{"formula": "BaLiTeF", "sg": "P4/nmm", "xc": "GGA-PBEsol", "harmonic average of the effective mass of holes over crystal directions [mₑ]": 0.625, "Hill-averaged shear modulus GH [GPa]": 22.59, "modulus of elasticity (Hill average) [GPa]": 56.73, "elastic stiffness constant C11 [GPa]": 78.29, "elastic stiffness constant C12 [GPa]": 18.74}
{"formula": "Ba3Sc2S6", "sg": "I4/mmm", "xc": "GGA-PBE", "harmonic average of the effective mass of holes over crystal directions [mₑ]": 0.621, "Hill-averaged shear modulus GH [GPa]": 23.70, "modulus of elasticity (Hill average) [GPa]": 61.02, "elastic stiffness constant C11 [GPa]": 83.06, "elastic stiffness constant C12 [GPa]": 43.27}
{"formula": "Ga5AlP6", "sg": "P3m1", "case": "under uniaxial strain of +0.5% in the [1-100] direction", "xc": "GLLB-SC", "harmonic average of the effective mass of holes over crystal directions [mₑ]": 0.308}
{"formula": "silica", "sg": "C2/c", "case": "-4.5% [010] uniaxial strain, lateral dimensions fixed", "xc": "PBEsol+D3(BJ)", "remark": "doubtful", "harmonic average of the effective mass of holes over crystal directions [mₑ]": 3.352}
{"formula": "ZnPdO2", "sg": "Pmna", "case": "ε_biax = +1% in the (010) plane", "xc": "GGA-PBE", "harmonic average of the effective mass of holes over crystal directions [mₑ]": 1.220, "energy relative to the unstrained structure [meV atom⁻¹]": 1.283, "average in-plane stress (tensile positive) [GPa]": 1.657}
{"formula": "scandium niobate", "sg": "P-4m2", "xc": "GGA-PBEsol", "remark": "doubtful", "harmonic average of the effective mass of holes over crystal directions [mₑ]": 1.335}
{"formula": "lutetium sulfide", "sg": "R-3c", "xc": "optB88-vdW", "harmonic average of the effective mass of holes over crystal directions [mₑ]": 0.509}
{"formula": "nitratine (sodium nitrate)", "case": "pressure: 6 GPa", "xc": "LDA", "remark": "doubtful", "harmonic average of the effective mass of holes over crystal directions [mₑ]": 6.551}
{"formula": "KCu7O4", "sg": "C2/m", "xc": "GGA-PBE", "remark": "doubtful", "harmonic average of the effective mass of holes over crystal directions [mₑ]": 1.067}
{"formula": "ZrSiC2", "sg": "P3m1", "xc": "r2SCAN+D3(BJ)-ATM", "harmonic average of the effective mass of holes over crystal directions [mₑ]": 1.179}
{"formula": "Li2GeWO6", "sg": "P4/m", "xc": "GGA-PBEsol", "remark": "doubtful", "harmonic average of the effective mass of holes over crystal directions [mₑ]": 1.959}
{"formula": "Ti3SiO8", "sg": "Cmmm", "case": "strained +2.4% in shear between [010] and [100]", "xc": "GGA-PBEsol", "harmonic average of the effective mass of holes over crystal directions [mₑ]": 2.439, "energy relative to the unstrained structure [meV atom⁻¹]": 0.943, "shear stress [GPa]": 1.323}
{"formula": "Ca2TiSnO6", "sg": "P4/mmm", "xc": "LAK", "harmonic average of the effective mass of holes over crystal directions [mₑ]": 1.162}
{"formula": "BaPbTi2O6", "sg": "Amm2", "xc": "GGA-PBEsol", "remark": "doubtful", "harmonic average of the effective mass of holes over crystal directions [mₑ]": 1.211}
{"formula": "Li4TaBiNb2O12", "sg": "R3", "case": "under uniaxial strain of +3% in the [0001] direction", "xc": "optB88-vdW", "remark": "doubtful", "harmonic average of the effective mass of holes over crystal directions [mₑ]": 1.972}
{"formula": "InAl4Sb5", "sg": "Cm", "case": "on the lattice of InGa4Sb5", "xc": "GGA-PBEsol", "harmonic average of the effective mass of holes over crystal directions [mₑ]": 0.171}